According to optB88-vdW//rev-vdW-DF2, the elementary step RhCl(PF₃)₂* + AlI₂* → Rh(PF₃)₂* + AlClI₂* on Al/Rh-terminated RhAl(110) (remark: this method puts whole depositions too far uphill; a pose with a barely broken bond is lower) has a reaction energy with each species adsorbed separately of -0.93 eV.

According to HSE06+rVV10 on r²SCAN+rVV10 geometries, one cadmium atom on free-standing graphene with a six-atom hole (one ring) whose 6 rim atoms are replaced by oxygen (remark: the same calculation in r2SCAN+rVV10 missed its lab check) has an E_bind at the most favourable binding site, free-atom reference, positive when bound of 0.20 eV, a saddle-point energy for permeation relative to the free atom of 0.50 eV, an energy of the most strongly bound site measured from the adatom state on the pristine sheet of -0.02 eV and a ΔE_TS for passing through the sheet (ref. adatom on pristine sheet) of 0.68 eV.

At the r²SCAN with HSE06 band edges level, a substitutional boron impurity at the oxygen site in cubic O₃Sc₂ [Ia3̄] (in the growth that favours it most, with chemical potentials relative to the elements of -1.35 eV for B and -6.43 eV for O) (remark: not checked against measurements) shows a charge-state +3 formation energy (E_F at the VB maximum) of -7.61 eV, a charge-state +2 formation energy (E_F at the VB maximum) of -3.90 eV, a charge-state 0 formation energy (E_F at the VB maximum) of 4.21 eV, a charge-state -1 formation energy (E_F at the VB maximum) of 8.37 eV, a charge-state -2 formation energy (E_F at the VB maximum) of 13.74 eV and a charge-state -3 formation energy (E_F at the VB maximum) of 18.59 eV.

According to RPBE//rev-vdW-DF2, H₂ adsorbed on the Rh (211) facet (remark: the same calculation in rev-vdW-DF2 missed its lab check on binding energies) has an adsorption free energy in the harmonic approximation at 200 °C and 10 Pa of 0.54 eV, an adsorption free energy in the harmonic approximation at 300 °C and 10 Pa of 0.72 eV and an adsorption free energy in the harmonic approximation at 400 °C and 10 Pa of 0.91 eV.

According to RPBE, S impurity at the coincidence interface of (111)-oriented Cu and (0001)-oriented Ru (one solute atom per 0.72 nm², matched at 13:12 surface cells, rotated by 16.1°, Ru strained by -2.7% and -2.7%) (remark: not checked against measurements; an idealized interface, with no sites tried inside the Ru) has a minimum segregation energy over all sites, relative to a substitutional site in bulk Cu (negative if bound) of -0.67 eV.

At the PBEsol on r²SCAN+rVV10 geometries level, a T-phase (P42/nmc) HfO₂ (101) film with 6 layers of metal ions and vacuum on both sides (indexed on a 3.6 × 3.6 × 5.2 Å cell, with 2 H2O taken up on each face per 45 Å² cell) (remark: not checked against measurements) shows an E_rel w.r.t. monoclinic P21/c bulk and H₂O(g) at 0 K of 178.5 meV per cation and a relative energy of the parent bulk polymorph, referenced to bulk monoclinic P21/c of 134.8 meV per cation.

At the CCSD(T)//ωB97X-D3(BJ) level, the gas-phase dissociative electron attachment e⁻ + GeCl(OEt) → Ge(OEt)⁻ + Cl (remark: not checked against measurements) shows a thermochemical threshold at 0 K of 3.60 eV.

At the r²SCAN level, antipolar orthorhombic (Pbca) ZrO₂ with Sn on 3.12% of cation sites and uncompensated O vacancies on 1.56% of O sites (stress-free, one quasi-random Zr31SnO63 cell) (remark: not checked against measurements) shows an E − E_Pca2_1 of -4.3 meV per formula unit.